| Formula | Symmetry | System | Method | Remark | Result | measured |
|---|---|---|---|---|---|---|
| SrCaIrAuIn4 | P1 | - | HSE06 | - | electronic density of states near the Fermi level (within about 0.4 eV) 0.373 states/eV per atom; mixing energy relative to Sr2IrAuIn4 and Ca2IrAuIn4 in the Amm2 structure 4.239 meV per atom | - |
| hexagonal intermetallic LuMn6Sn6 | P6/mmm, no. 191 | Sb_Sn (site 2 of 3), on 1 of 18 sublattice sites | PBEsol | - | electronic density of states near the Fermi level (within about 0.4 eV) 0.557 states/eV per atom; spin polarization near the Fermi level -9.23 %; net spin magnetisation per cell 37.3 μB; max. atomic spin moment ms 2.261 μB | - |
| trigonal intermetallic AgAl5 | P-3m1, no. 164 | (10-10) facet, d_slab = 9.9 Å | r2SCAN+SOC | - | E_vac − EF 4.20 eV | - |
| monoclinic PbGe2F6 | C2/m, no. 12 | (0 1 0) facet, d_slab = 6.9 Å | r2SCAN | doubtful: the cells may differ in a second way, such as a distortion that only some of them made, so their differences needn't come from the stated change | electron affinity (EA) 2.26 eV | - |
| tetragonal ordered W0.5Mo0.5Pt | P4/mmm, no. 123 | V_Pt⁰, 32 atoms per supercell, pure elements as reference | r2SCAN | - | E_form 2.87 eV | - |
| tetragonal Sr2Sb2Te | I4/mmm, no. 139 | - | SevenNet-0 (machine-learned potential) | - | mean atomic volume 34.7 A^3/atom | - |
| trigonal Hf3Zr2WSi6C12 | P31m, no. 157 | - | PET-OMat-S (machine-learned potential) | - | mean atomic volume 13.1 A^3/atom | - |
| hexagonal intermetallic Mg3RuPd2Sn3 | P-62m, no. 189 | Ga_Sn, on 1 of 9 sublattice sites | HSEsol | - | electronic density of states near the Fermi level (within about 0.4 eV) 0.317 states/eV per atom | - |
| orthorhombic lithium copper arsenide Li2CuAs | Cmcm, no. 63 | - | PBEsol | - | θD from elastic constants 361.1 K; highest Γ-point phonon frequency of the simulation cell 404.3 cm-1 | - |
| monoclinic potassium tetrachloroferrate(III) | P21/c, no. 14 | (0 0 1) facet, d_slab = 4.9 Å | LDA | - | VBM depth below vacuum 7.23 eV | - |
| triclinic silica | P1, no. 1 | Fe_Si (site 4 of 4), on 1 of 8 sublattice sites | MVS | - | theoretical max. energy gap near EF 2.648 eV; theoretical occupied-unoccupied gap 0.754 eV | undoped SiO2 (amorphous, fused silica): band gap 9.0 eV (298 K) |
| trigonal CV2 | P-3m1, no. 164 | F_C, on 1 of 9 sublattice sites | r2SCAN+SOC | - | ΔE_sub -0.20 eV | - |
| hexagonal intermetallic MoRu2 | P63/mmc, no. 194 | (0001) facet, d_slab = 6.5 Å | rMS-RPBEl | - | electronic density of states near the Fermi level (within about 0.2 eV) 1.418 states/eV per atom | - |
| orthorhombic silver tin telluride Ag2SnTe3 | Cmc21, no. 36 | (1 1 0) facet, d_slab = 6.7 Å | LDA | - | theoretical band gap Eg 0.86 eV | bulk Ag2SnTe3 (phase not stated): band gap 0.08 eV (electrical) |
| SrIrCoSi2 | I-4m2 | (100) surface, 4.0 Å film | optB88-vdW | - | E_vac − EF 3.42 eV | - |
| tetragonal zirconium selenide Zr3Se | I-4, no. 82 | - | PET-OMat-S (machine-learned potential) | - | elastic constant C44 49.41 GPa; Hill-averaged Poisson ratio 0.295; polycrystalline longitudinal elastic wave velocity vl 5.002 km s⁻¹; isotropic aggregate VS 2.696 km s⁻¹; θD from elastic constants 325.8 K | - |
| tetragonal calcium titanium iridium germanide CaTiIr2Ge | I-4m2, no. 119 | - | PET-OMAD-S (machine-learned potential) | - | heat of formation -0.66 eV atom⁻¹ | - |
| MoZnInF6 | P312 | (11-20) surface, 5.5 Å film | HSE06 | - | VBM depth below vacuum 5.96 eV | - |
| Ca2PdPt5Al4 | Cmmm | - | LDA | - | heat of formation -1.04 eV atom⁻¹ | - |
| NdOBr | P4/nmm | - | HISS | - | max. atomic spin moment ms 2.920 μB | - |
| monoclinic potassium plutonium chloride K2PuCl6 | C2/m, no. 12 | (0 0 1) facet, d_slab = 12.0 Å | r2SCAN | - | magnetic moment per atom 0.44 μ_B/atom | - |
| HfTi2N | Cmmm | - | r2SCAN | - | heat of formation -1.13 eV atom⁻¹ | - |
| cubic vanadium zinc nitride V3Zn2N | P4132, no. 213 | (0 0 1) facet, d_slab = 9.7 Å | PBEsol | - | surface energy γ 3.02 J/m2 | - |
| rhombohedral scandium hafnium nitride Sc2HfN2 | R-3m, no. 166 | V_N⁰, supercell of 35 atoms | PBEsol | - | electronic density of states near the Fermi level (within about 0.4 eV) 0.612 states/eV per atom | - |
| Nb6Mo5Al | C2/m | - | r2SCAN | - | lattice parameter along the a axis 7.905 angstrom; lattice parameter b 13.67 angstrom; cell parameter along the c axis 4.534 angstrom | - |
| trigonal InGa3As3Sb | P3m1, no. 156 | Si_Ga (next to 1 As and 3 Sb), on 1 of 12 sublattice sites | PBEsol | doubtful | ΔE_sub 0.91 eV | - |
| wurtzite MgTe | P63mc | Fe substituting for Mg, 1 in 24 | r2SCAN | doubtful: the run may have ended in a false, metastable or unconverged electronic or spin state | theoretical max. energy gap near EF 1.223 eV; theoretical occupied-unoccupied gap 0.000 eV | undoped MgTe (β, wurtzite, P63mc): band gap 3.49 eV (direct) |
| AuAg3 | C2/m | - | vdW-DF-C09 | - | electronic density of states near the Fermi level (within about 0.4 eV) 0.263 states/eV per atom | - |
| alpha-CaB2H8 | Fddd, no. 70 | - | DD-RSH-CAM | - | theoretical max. energy gap near EF 8.276 eV; theoretical occupied-unoccupied gap 8.276 eV | - |
| tetragonal intermetallic Co4Ru3Ni | P-4m2, no. 115 | - | r2SCAN | - | electronic density of states near the Fermi level (within about 0.4 eV) 1.049 states/eV per atom; spin polarization near the Fermi level -20.22 %; max. atomic spin moment ms 1.970 μB | - |
| Ti3PdNi2 | P4/mmm | (101) surface, 10.8 Å film | r2SCAN+rVV10 | - | theoretical band gap Eg 0.00 eV | - |
| rhombohedral La3SO3 | R-3, no. 148 | - | r2SCAN+D3(BJ) | - | theoretical max. energy gap near EF 2.845 eV; theoretical occupied-unoccupied gap 0.437 eV | - |